Computed values

r2SCAN+rVV10 gives a shorted capacitor of tetragonal (P4mm) KNbO3 (001) between Co-ended CoAl(001) electrodes (16 cation planes thick, ending in NbO2 below and KO above, CsCl-type CoAl strained to fit the film, abrupt single-domain model, polarized toward the top interface) (remark: not checked against measurements; carriers spilled into the film in r2SCAN+rVV10, so barriers and fields reflect a pinned band edge, not the interface) an out-of-plane polarization ratio P_mid-film/P_bulk of 81 %.
r2SCAN+rVV10 gives the short-circuited RuO2(100)/Pca2_1-Hf0.5Zr0.5O2(001)/RuO2(100) heterostructure with each electrode terminated by its O plane (8 cation planes thick, ordered alloy, rutile RuO2 strained to fit the film, abrupt single-domain model, polarization counted from cubic fluorite, with 1/2 N added for each outermost cation at its top interface, polarized toward the top interface) (remark: not checked against measurements) an out-of-plane polarization ratio P_mid-film/P_bulk of 96 %.
r2SCAN+rVV10 predicts that a shorted capacitor of wurtzite Zn0.67Mg0.33O (0001) between Zr-ended ZrB2(0001) electrodes (8 cation planes thick, ordered alloy with zigzag chains of the rarer cation, AlB2-type ZrB2 strained to fit the film, single domain) (remark: not checked against measurements; an interface reacted; carriers spilled into the film in r2SCAN+rVV10, so barriers and fields reflect a pinned band edge, not the interface) has an out-of-plane polarization ratio P_mid-film/P_bulk of 102 %.